{"compound": "Ti6TaAlC4", "space_group": "P-6m2, hexagonal", "system": "neutral titanium-on-tantalum antisite defect, periodic cell with 48 atoms", "method": "DFT (r2SCAN)", "average outward relaxation of the first-neighbor shell around the defect [Å]": -0.002, "maximum atomic displacement in the host lattice [Å]": 0.074}
{"compound": "Hf2Ti2N3", "space_group": "P-1, triclinic", "system": "neutral hafnium-on-titanium antisite defect, periodic cell with 35 atoms", "method": "DFT (r2SCAN)", "average outward relaxation of the first-neighbor shell around the defect [Å]": 0.045, "maximum atomic displacement in the host lattice [Å]": 0.069}
{"compound": "V4CrMn", "space_group": "P4/mmm, tetragonal", "system": "neutral vanadium vacancy defect (next to 1 Cr, 4 Mn and 9 V), periodic cell with 24 atoms", "method": "DFT (r2SCAN)", "average outward relaxation of the first-neighbor shell around the defect [Å]": -0.015, "maximum atomic displacement in the host lattice [Å]": 0.080}
{"compound": "CrTiWN3", "space_group": "P3m1", "system": "neutral W vacancy, 24-atom cell", "method": "DFT (r2SCAN)", "average outward relaxation of the first-neighbor shell around the defect [Å]": 0.083, "maximum atomic displacement in the host lattice [Å]": 0.214}
{"compound": "ScZrPSe", "space_group": "R3m, rhombohedral", "system": "neutral phosphorus-on-selenium antisite defect, periodic cell with 52 atoms", "method": "DFT (r2SCAN)", "average outward relaxation of the first-neighbor shell around the defect [Å]": -0.084, "maximum atomic displacement in the host lattice [Å]": 0.107}
{"compound": "Sc3In3Ga2N8", "space_group": "Cm, monoclinic", "system": "neutral indium-on-gallium antisite defect (6-fold site), periodic cell with 48 atoms", "method": "DFT (r2SCAN)", "average outward relaxation of the first-neighbor shell around the defect [Å]": 0.112, "maximum atomic displacement in the host lattice [Å]": 0.305}
{"compound": "MgPd14In", "space_group": "P4/mmm", "system": "neutral In-on-Pd antisite (site 4 of 5), 32-atom cell", "method": "DFT (r2SCAN)", "average outward relaxation of the first-neighbor shell around the defect [Å]": 0.022, "maximum atomic displacement in the host lattice [Å]": 0.137}
{"compound": "PdCu5Zn6", "space_group": "Cmmm, orthorhombic", "system": "neutral zinc vacancy defect (next to 6 Cu, 2 Pd and 4 Zn), periodic cell with 36 atoms", "method": "DFT (r2SCAN)", "average outward relaxation of the first-neighbor shell around the defect [Å]": -0.045, "maximum atomic displacement in the host lattice [Å]": 0.069}